Calculations on an O atom (neighbours Ga at 1.87 Å (which has 4 O), Zn at 1.95 Å (3 O), Zn at 2.05 Å (4 O), In at 2.38 Å (6 O); 3.64 Å from the defect) at an O vacancy holding one H (charge -1; as H on metal; the missing O was bonded to 1 Ga and 2 Zn; nearest metals Ga at 1.8 Å, Zn at 2.1 Å, Zn at 2.6 Å, In at 2.9 Å and Ga at 3.1 Å) in amorphous InGaZnO4 with a low mass density of 5.53 g cm⁻³ with DFT-r2SCAN (remark: such values missed their lab check; a learned potential made the glass; the structure isn't a minimum in HSE06; it may ionize in a larger cell; metals trap two of the electrons, and in HSE06 such forms are almost never as stable as charge +1; includes a lasting rearrangement of the glass; the sign means little, as η is near 1) yield a ¹⁷O NMR quadrupolar coupling parameter C_Q of -1.73 MHz and an EFG tensor asymmetry of 0.92.
Calculations on an O atom (bonded to 3 Ga; 3.23 Å from the defect) at an O vacancy holding one H (charge -1; as H on metal; the missing O was bonded to 1 In and 2 Ga; nearest metals Ga at 1.9 Å, Ga at 2.0 Å, In at 2.2 Å, In at 3.1 Å and Ga at 3.2 Å) in indium gallium oxide (amorphous, 1 In per 1 Ga) with LAK on r²SCAN geometries (remark: such values missed their lab check; a learned potential made the glass; it may ionize in a larger cell; metals trap two of the electrons, and in HSE06 such forms are almost never as stable as charge +1) yield a ¹⁷O NMR quadrupolar coupling parameter C_Q of 5.24 MHz.
With DFT-r2SCAN, we obtain for an O atom (bonded to 1 In, 1 Ga and 1 Zn at 1.85 to 2.19 Å) in In-Ga-Zn oxide (amorphous, 2:1:2 metal atomic ratio) (defect-free, melt-quenched sample 3) (remark: such values missed their lab check; a learned potential made the glass) a ¹⁷O NMR quadrupolar coupling parameter C_Q of 4.29 MHz and an EFG tensor asymmetry of 0.12.
With r²SCAN with semicore states, we obtain for an O atom (bonded to 3 In and 1 Zn at 1.96 to 2.34 Å) in indium zinc oxide (amorphous, 1 In per 1 Zn) (defect-free, melt-quenched sample 4) (remark: such values missed their lab check; a learned potential made the glass) a ¹⁷O NMR quadrupolar coupling parameter C_Q of 2.87 MHz.